First-principles data

r2SCAN run on Sr₃Au₂O₄ (space group #58) finished: theoretical band gap = 2.17 eV
r2SCAN run on calcium sulfate (space group #160) finished: density ρ = 2.19 g/cc, energy above the convex hull of competing phases = 214 meV per atom, E_coh = 4.91 eV per atom [measured: CaSO4 (Cmcm): cohesive energy = 2887.8 kJ/mol, or 4.9883 eV per atom (298 K, enthalpy of atomisation at 298.15 K); CaSO4 (orthorhombic, Cmcm): density = 2.96 g/cm³ (298 K)]
r2SCAN run on Y₃AlN₄ (space group #114) finished: magnetization M = 0.00 μB/atom
r²SCAN+rVV10 run on Y2Cr2S5 (space group P2/c) finished: cell volume per atom = 19.7 A^3/atom
r2SCAN run on epsilon-FeSi (space group P213) finished: cell volume per atom = 11.0 A^3/atom
r2SCAN run on BaCo2O4 (space group Cmc21) finished: E_f = -1.78 eV per atom
r2SCAN run on Co₂Sn₂Ge (space group #191), no spin finished: density ρ = 7.51 g/cc, E_coh = 3.95 eV per atom, D(EF) = 0.402 per eV per atom
r²SCANh run on Zn₂HfSnW₂O₁₂ (space group #30) finished: cell volume per atom = 11.3 A^3/atom
r²SCAN+U run on cobalt pyroarsenate (space group #143) finished: mass loss as O₂ in the first decomposition step = 2.8 %
r2SCAN run on Re₃Si (space group #167) finished: density ρ = 16.54 g/cc, E_coh = 6.73 eV per atom, D(EF) = 0.595 per eV per atom
r2SCAN run on Mo₅B₃(001) slab (space group #140), another cut finished: specific surface energy = 3.09 J/m²
r2SCAN run on La₆CoIn₂ (space group #139) finished: cell volume per atom = 31.9 A^3/atom
r2SCAN run on Gd₄O₅ (space group #164) finished: cell volume per atom = 15.9 A^3/atom
r²SCAN+DMFT at 600 K, paramagnetic run on pyrochlore Y₂Nb₂O₇, double counting: following, bands: r2scan, kelvin: 600 finished: paramagnetic DMFT band gap = 0.0 eV
r2SCAN run on Sr7CoRh2 (space group Cmc21) finished: largest local moment = 2.06 μB, Js = 0.00 T, absolute value of the spin polarization at EF = 0.00 %, energy gain of the FM state over the most stable alternative spin configuration = -12 meV per magnetic atom
r²SCAN+rVV10 run on Y₂PtSe₅ (space group #11) finished: E_f = -1.43 eV per atom
r2SCAN run on Nb₄In₅Sn₃ (space group #38) finished: E_f = -0.06 eV per atom
r²SCAN+DMFT at 600 K with a fixed double counting run on KCu2Ni2S3 (space group P4mm), double counting: fixed, bands: r2scan, kelvin: 600 finished: proportion of states on the magnetic ions at the poorer edge of the DMFT band gap, defined as 0 if the gap is absent or set by a broad band = 0.00 %
PBEsol run on Fe₅Ni₅Si₆ (space group #38) finished: shear modulus G = 84 GPa, elastic modulus = 220 GPa
r²SCANh run on CaCrSb (space group P4/nmm) finished: theoretical smallest valence-to-conduction band separation at the same k-point = 0.74 eV, density ρ = 4.73 g/cc, energy above the convex hull of competing phases = -46 meV per atom
r2SCAN run on Li₄CoFeS₄ (space group #23) finished: E_f = -1.04 eV per atom
r2SCAN run on CaTiSi₂Se₆ (space group #146) finished: bulk modulus = 23 GPa
r2SCAN run on K3NaRu2O8 (space group C2/c) (remark: the crystal is unstable) finished: reaction energy for O₂ evolution = -0.30 eV per molecule
r2SCAN run on zeta-Ta4C3 (space group R-3m) finished: density ρ = 14.68 g/cc, energy above the convex hull of competing phases = -2 meV per atom, E_coh = 8.52 eV per atom, D(EF) = 0.20 per eV per atom